Crystal & Space group & System & Functional & Remark & Result \\
\hline
Li2NbF6 & P-31m & neutral F vacancy, F-rich & r²SCAN & - & E_f (unrelaxed) 6.39 eV; ΔM_net 1 μB \\
LaIr2Zn2 & P4/mmm & neutral Ir vacancy, Ir-rich & r²SCAN & - & E_f (unrelaxed) 1.66 eV; ΔM_net 0.0 μB \\
Ni2Zn3Si & Fd-3m, cubic & neutral silicon monovacancy, Si-rich & r²SCAN & - & E_f (unrelaxed) 2.01 eV; ΔM_net 0.0 μB \\
Bi2IrO6 & Pc & neutral Ir vacancy, Ir-rich & r²SCAN & - & E_f (unrelaxed) 9.37 eV; ΔM_net 0.8 μB \\
BaSr2GaO4F & I4/mcm, tetragonal & neutral strontium monovacancy, Sr-rich & r²SCAN & - & E_f (unrelaxed) 9.75 eV; ΔM_net 2 μB \\
ZrS3 & P21/m & neutral S vacancy, site 2e at 0.03 0.25 0.83, S-rich & r2SCAN+rVV10 & - & E_f (unrelaxed) 1.37 eV; ΔM_net 0.0 μB \\
LaPt5 & P6/mmm, hexagonal & neutral lanthanum monovacancy, La-rich & r²SCAN & - & E_f (unrelaxed) 6.54 eV; ΔM_net 0.0 μB \\
BaCu2Se2 & Pnma, orthorhombic & neutral barium monovacancy, Ba-rich & r²SCAN & - & E_f (unrelaxed) 4.45 eV; ΔM_net 0.0 μB \\
Sc2Mg3Cu2 & Cmmm, orthorhombic & neutral copper monovacancy, Cu-rich & r²SCAN & - & E_f (unrelaxed) 1.34 eV; ΔM_net 0.0 μB \\
zinc-blende CdSe & F-43m & neutral Se vacancy, Se-rich & r2SCAN+rVV10 & - & E_f (unrelaxed) 3.64 eV; ΔM_net 0.0 μB \\
hollandite BaRu6O12 & P4/n, tetragonal & neutral oxygen monovacancy, 8g (0.05, 0.4, 0.92), oxygen-rich growth & r²SCAN & - & E_f (unrelaxed) 3.75 eV; ΔM_net 1 μB \\
MgSiAsP & Cc, monoclinic & neutral arsenic monovacancy, As-rich & r²SCAN & - & E_f (unrelaxed) 3.42 eV; ΔM_net 1 μB \\
ilmenite-type ZnSnO3 & R-3 & neutral Zn vacancy, Zn-rich & r²SCAN & - & E_f (unrelaxed) 7.61 eV; ΔM_net 2 μB \\
LaAlSi2 & P-3m1 & neutral Al vacancy, Al-rich & r²SCAN & - & E_f (unrelaxed) 1.54 eV \\
minium (lead tetroxide) & - & neutral oxygen monovacancy, O-rich environment, lattice site 8h, frac. coords 0.09 0.63 0 & r²SCAN & - & E_f (unrelaxed) 3.23 eV; ΔM_net 0.0 μB \\
In6MoO12 & R-3, rhombohedral & neutral oxygen monovacancy, 18f position, fractional coordinates 0.02, 0.18, 0.88, oxygen-rich environment & r²SCAN & - & E_f (unrelaxed) 4.95 eV; ΔM_net 2 μB \\
kesterite-type Ag2ZnGeS4 & - & neutral sulfur monovacancy, S-rich & r²SCAN & - & E_f (unrelaxed) 3.07 eV; ΔM_net 0.0 μB \\
LaTi2Al20 & Fd-3m & neutral Ti vacancy, Ti-rich & r²SCAN & - & E_f (unrelaxed) 3.20 eV; ΔM_net 0.0 μB \\
Ba6Ag3Au & P21/m, monoclinic & neutral gold monovacancy, Au-rich & r²SCAN & - & E_f (unrelaxed) 1.74 eV; ΔM_net -0.6 μB \\
LaCrTeO6 & P-31c & neutral Te vacancy, Te-rich & r2SCAN+U & - & E_f (unrelaxed) 12.77 eV; ΔM_net 2 μB \\
W2NiP3 & C2/m & neutral Ni vacancy, site 2a at 0 0 0, Ni-rich & r²SCAN & Another defect let the crystal relax to a form that is 9 meV per atom lower, so the crystal may be unstable, though in a metal so small a gain may come from the sampling of k-points & E_f (unrelaxed) 0.63 eV; ΔM_net 0.0 μB \\
protactinium tetrachloride & I41/amd, tetragonal & neutral chlorine monovacancy, Cl-rich & r2SCAN+rVV10 & - & E_f (unrelaxed) 3.98 eV \\
Pd5Al3 & Pbam & neutral Pd vacancy, site 4g at 0.1 0.27 0, Pd-rich & r²SCAN & - & E_f (unrelaxed) 1.88 eV; ΔM_net 0.0 μB \\
Zr4TaN4 & I4/m, tetragonal & neutral tantalum monovacancy, Ta-rich & r²SCAN & - & E_f (unrelaxed) 3.15 eV; ΔM_net 0.0 μB \\